Computed values

Task: estimate the r²SCAN result for Ba₂RhAu₃Sn₄ in #115.
Answer: field gradient Vzz (Ba) 1.64 ×10²¹ V/m², field gradient's asymmetry (Ba) 0.24, quadrupole coupling size (Ba) 9.36 MHz, highest NQR line (Ba) 4.72 MHz, field gradient Vzz (Rh) 3.14 ×10²¹ V/m² and field gradient's asymmetry (Rh) 0.00

Task: estimate the r²SCAN result for Zr2PtAuAl2 in P-6m2.
Answer: field gradient Vzz (Zr) -8.36 ×10²¹ V/m², field gradient's asymmetry (Zr) 0.00, quadrupole coupling size (Zr) 35.6 MHz and highest NQR line (Zr) 10.7 MHz

Q: What does r2SCAN+rVV10 give for C4H10CuIN2 in C2/m?
A: The field gradient Vzz (N) is -7.79 ×10²¹ V/m², the field gradient's asymmetry (N) is 0.16, the quadrupole coupling size (N) is 3.85 MHz, the highest NQR line (N) is 3.04 MHz, the field gradient Vzz (Cu) is 5.31 ×10²¹ V/m² and the field gradient's asymmetry (Cu) is 0.95.

Q: What does r²SCAN give for Pd₈Se₂S in #12?
A: The field gradient Vzz (Se) is 4.10 ×10²¹ V/m², the field gradient's asymmetry (Se) is 0.95, the field gradient Vzz (S) is -2.79 ×10²¹ V/m², the field gradient's asymmetry (S) is 0.29, the quadrupole coupling size (S) is 4.69 MHz and the highest NQR line (S) is 2.38 MHz.

Task: estimate the r²SCAN result for BaPr₂ZnO₅ in #140.
Answer: field gradient Vzz (Ba) -6.79 ×10²¹ V/m², field gradient's asymmetry (Ba) 0.00, quadrupole coupling size (Ba) 38.8 MHz, highest NQR line (Ba) 19.4 MHz, field gradient Vzz (Zn) -5.97 ×10²¹ V/m² and field gradient's asymmetry (Zn) 0.00

Q: What does r²SCAN give for Zr₃AsP₂ in #194?
A: The field gradient Vzz (As) is -0.83 ×10²¹ V/m², the field gradient's asymmetry (As) is 0.00, the quadrupole coupling size (As) is 6.24 MHz, the highest NQR line (As) is 3.12 MHz, the field gradient Vzz (P) is 0.50 ×10²¹ V/m² and the field gradient's asymmetry (P) is 0.00.

Q: What does r2SCAN+rVV10 give for AgGa2AsSe2 in I-4m2?
A: The field gradient Vzz (Ag) is -6.35 ×10²¹ V/m², the field gradient's asymmetry (Ag) is 0.00, the field gradient Vzz (Ga) is -3.17 ×10²¹ V/m², the field gradient's asymmetry (Ga) is 0.53, the quadrupole coupling size (Ga) is 13.1 MHz and the highest NQR line (Ga) is 6.86 MHz.

Q: What does r2SCAN+rVV10 give for KHC₅O₄S₂ in #14?
A: The field gradient Vzz (K) is 1.99 ×10²¹ V/m², the field gradient's asymmetry (K) is 0.06, the quadrupole coupling size (K) is 2.89 MHz, the highest NQR line (K) is 1.45 MHz, the field gradient Vzz (H) is 0.90 ×10²¹ V/m² and the field gradient's asymmetry (H) is 0.47.

Q: What does r²SCAN give for L10 FeNi in P4/mmm?
A: The field gradient Vzz (Fe) is 3.05 ×10²¹ V/m², the field gradient's asymmetry (Fe) is 0.00, the field gradient Vzz (Ni) is -0.85 ×10²¹ V/m², the field gradient's asymmetry (Ni) is 0.00, the quadrupole coupling size (Ni) is 3.32 MHz and the highest NQR line (Ni) is 1.66 MHz.

Task: estimate the r2SCAN+rVV10 result for LaAgSnSe₃ in #63.
Answer: field gradient Vzz (Ag) 3.56 ×10²¹ V/m², field gradient's asymmetry (Ag) 0.49, field gradient Vzz (La) 2.94 ×10²¹ V/m², field gradient's asymmetry (La) 0.45, quadrupole coupling size (La) 14.6 MHz and highest NQR line (La) 3.07 MHz

Task: estimate the r2SCAN+U result for AgV₂(PO₄)(P₂O₇) in #15.
Answer: field gradient Vzz (Ag) 7.28 ×10²¹ V/m², field gradient's asymmetry (Ag) 0.88, field gradient Vzz (V) -7.32 ×10²¹ V/m², field gradient's asymmetry (V) 0.43, quadrupole coupling size (V) 9.21 MHz and highest NQR line (V) 1.94 MHz

Q: What does r²SCAN give for Hf₄AlP in #124?
A: The field gradient Vzz (Hf) is 7.74 ×10²¹ V/m², the field gradient's asymmetry (Hf) is 0.38, the quadrupole coupling size (Hf) is 631 MHz, the highest NQR line (Hf) is 133 MHz, the field gradient Vzz (Al) is 1.01 ×10²¹ V/m² and the field gradient's asymmetry (Al) is 0.00.